DFT results

low-density amorphous InGaZnO4 (5.53 g/cm³), Ga atom (bonded to 4 O; 3.96 Å from the defect) at interstitial H (charge +1; as a hydroxyl; nearest metals In at 2.7 Å, In at 2.7 Å, Ga at 2.9 Å, In at 3.6 Å and Ga at 4.0 Å)
functional: LAK on r2SCAN geometries
remark: such values missed their lab check; a learned potential made the glass; the sign means little, as η is near 1
⁷¹Ga C_Q: 18.1 MHz